{"formula": "orthorhombic Ta2NbMoB4", "sg": "Amm2", "xc": "DFT-r2SCAN", "electric field gradient V_zz at Ta [×10²¹ V/m²]": 4.10, "η of the EFG at Ta": 0.39, "magnitude of the Ta quadrupole coupling constant [MHz]": 314, "maximum tantalum nuclear quadrupole resonance (NQR) frequency [MHz]": 66.3, "electric field gradient V_zz at Nb [×10²¹ V/m²]": -2.23, "η of the EFG at Nb": 0.41}
{"formula": "rhombohedral Rb4MgCl6", "sg": "R-3c", "xc": "r2SCAN+rVV10", "electric field gradient V_zz at Mg [×10²¹ V/m²]": -0.014, "η of the EFG at Mg": 0.00, "magnitude of the Mg quadrupole coupling constant [MHz]": 0.068, "maximum magnesium nuclear quadrupole resonance (NQR) frequency [MHz]": 0.020, "electric field gradient V_zz at Cl [×10²¹ V/m²]": 4.45, "η of the EFG at Cl": 0.25}